With PBEsol, we obtain for VSiC2 [P3m1] (on the lattice of TaSiC2) an electronic DOS in a window of about ±0.2 eV centered on the Fermi energy of 0.520 states/eV per atom.
Calculations on ReZrS$_2$Te$_2$ [P$\bar{6}$m2] (at a pressure of 1 GPa) with rev-vdW-DF2 yield an electronic DOS in a window of about ±0.2 eV centered on the Fermi energy of 0.943 states/eV per atom.
With PBEsol, we obtain for AgO [P42/mmc] (+1.6% biaxial strain in the (001) plane) an electronic DOS in a window of about ±0.2 eV centered on the Fermi energy of 0.424 states/eV per atom, an average band velocity magnitude at E$_F$ of 3.734 10⁵ m/s, an energy difference ΔE with respect to the unstrained lattice of 2.180 meV per atom and an average of the two in-plane principal stresses (tension taken as positive) of 1.763 GPa.
Calculations on ordered PbTe$_{0.5}$S$_{0.5}$ [Ima2] with optB88-vdW (remark: doubtful) yield an electronic DOS in a window of about ±0.2 eV centered on the Fermi energy of 0.136 states/eV per atom.
Calculations on AgIn [Pm-3m] (on the lattice of AgCd) with PBEsol yield an electronic DOS in a window of about ±0.2 eV centered on the Fermi energy of 0.366 states/eV per atom, an average band velocity magnitude at E$_F$ of 11.57 10⁵ m/s, a c$_{11}$ of 108.3 GPa, a c$_{12}$ of 130.3 GPa and a c$_{44}$ of 12.71 GPa.
With PBEsol, we obtain for CoNi2Si6 [I4/mmm] an electronic DOS in a window of about ±0.2 eV centered on the Fermi energy of 0.168 states/eV per atom.
Calculations on Ti2VCu3 [P3m1] with rev-vdW-DF2 yield an electronic DOS in a window of about ±0.2 eV centered on the Fermi energy of 0.886 states/eV per atom.
Calculations on RhIrO4 [Cmmm] (at 8 GPa) with r2SCAN yield an electronic DOS in a window of about ±0.2 eV centered on the Fermi energy of 0.482 states/eV per atom.
With MS2, we obtain for AgSbSe$_2$ [R$\bar{3}$m] an electronic DOS in a window of about ±0.2 eV centered on the Fermi energy of 0.106 states/eV per atom.
Calculations on Ga$_2$Ti$_2$Ca [P4/nmm] (fixed CaTi$_2$Pb$_2$ cell) with SCAN (remark: doubtful) yield an electronic DOS in a window of about ±0.2 eV centered on the Fermi energy of 0.943 states/eV per atom and a spin polarization ratio near the Fermi energy of 38.68 %.
With PBEsol, we obtain for MoNbO$_5$ [Amm2] (-1.5% biaxial strain parallel to (001)) an electronic DOS in a window of about ±0.2 eV centered on the Fermi energy of 0.310 states/eV per atom, a spin polarization ratio near the Fermi energy of -4.46 %, an energy difference ΔE with respect to the unstrained lattice of 7.743 meV per atom and an average of the two in-plane principal stresses (tension taken as positive) of -6.235 GPa.
With PBE, we obtain for CuCo [P$\bar{6}$m2] an electronic DOS in a window of about ±0.2 eV centered on the Fermi energy of 0.979 states/eV per atom, an average band velocity magnitude at E$_F$ of 3.212 10⁵ m/s, a spin polarization ratio near the Fermi energy of -65.56 % and a max. atomic spin moment m$_s$ of 1.590 μB.